Formula & System & Functional & Remark & Result \\
\hline
clean Cu(111) & Cl atom (bonded to P; one of 3 alike) of intact adsorbed POCl3, coverage 1.14 per nm² & RPBE ΔSCF on r2SCAN+rVV10 geometries & its lab check passed, but had no case like this; at best metastable, as a reacted form is lower & core-level Cl 2p3/2 binding energy (from the Fermi level, calibrated to one measured line) 200.32 eV \\
silicon (100)-(2×1) with a single hydrogen on each dimer atom & etch step (*Si)SiF3 + HF(g) + HF(g) → *SiH + HF(g) + SiF4(g) (HF breaking the last Si-Si back bond, with a second HF as the proton's relay; once the site has reacted with 2 HF), 1.18 nm² cell & RPBE//r2SCAN+rVV10 & r2SCAN+rVV10 missed its lab check on barriers; the relay never takes the proton & reverse barrier (from the adsorbed products) 3.32 eV \\
La on Si's site near the interface of SiO2 on the polar faces of 4H-SiC & 3.0 Å into the amorphous SiO2 from interface 2, the C face, (000-1), of 4H-SiC against SiO2, at a site bonded to 1 C + 3 O & HSE06 & one site in one model; includes a wider rearrangement of the stack; not converged with the cell's size; this method missed its lab check; includes rebonding & mass-weighted displacement ΔQ between the charge states (+1/-1) 8.3 amu^½ Å \\
Ni substituting for Ru at the Σ7 (321)[-111] symmetric tilt grain boundary in CsCl-type RuAl & 1.0 solute atoms per nm² & RPBE & not checked against measurements & segregation energy from the same sort of site in bulk RuAl (negative if bound) (most stable site) -0.45 eV \\